formula & symmetry & functional & ΔHf [eV per atom] \\
\hline
InAg3Sr2 & Cm & rev-vdW-DF2 & -0.3 \\